Simulation summary

Formula	Case	Theory	Result
AlN (aluminum nitride)	Al monovacancy paired with a substitutional B impurity at the Al site, charge -2, spin 1/2, about C1 symmetry, nucleus: Al with 4 N at 1.87 to 1.92 Å, 4.29 Å from the atom with the most spin	hybrid DFT (HSE06)	quadrupole coupling eQVzz/h of ²⁷Al 2.45 MHz; field-gradient asymmetry η 0.60; net spin on the atom (in its Voronoi cell) 0.010 electrons; net s spin on the atom (in its PAW sphere) 0.002 electrons; net p spin on the atom (in its PAW sphere) 0.005 electrons; net d spin on the atom (in its PAW sphere) 0.001 electrons
α-aluminum oxide	Al monovacancy, charge -2, spin 1/2, about C1 symmetry, nucleus: Al with 6 O at 1.91 to 1.93 Å, part of the defect, 3.76 Å from the atom with the most spin	DD-PBE0 on HSE06 geometries	quadrupole coupling eQVzz/h of ²⁷Al 3.80 MHz; net spin on the atom (in its Voronoi cell) 0.000 electrons